Crystal, Case, Method, Remark, Result
Si(110) with an overlayer of SiO2, Si atom (bonded to 3 O at 1.62 to 1.65 Å and 1 Si at 2.43 Å; 1.4 Å from the defect's centre; 4.4 Å into the amorphous SiO2 from the interface) at an O vacancy (charge 0; 3.4 Å into the amorphous SiO2 from the interface) in a stack, r2SCAN ΔSCF on HSE06 geometries, atoms' shifts narrowly missed their lab check; one small model of the interface; the frozen core made Si's shifts 12% too large in test molecules; includes this model's interface dipole, core-level Si 2p binding-energy shift (relative to the mean line inside the Si without the defect) 3.28 eV
SiO2 on Si3N4, Si atom (bonded to 3 N at 1.80 to 2.12 Å; 3.4 Å from the defect's centre; 6.3 Å into the amorphous Si3N4 from the other interface) at an N vacancy (charge -2; spin moment 1 μB; 4.6 Å into the amorphous Si3N4 from the interface) in a stack, r2SCAN ΔSCF on HSE06 geometries, atoms' shifts narrowly missed their lab check; one small model of the interface; the mean of any spin-split line; atoms move off their sites; the frozen core made Si's shifts 12% too large in test molecules, core-level Si 2p binding-energy shift (relative to the mean line inside the amorphous Si3N4 without the defect) -2.60 eV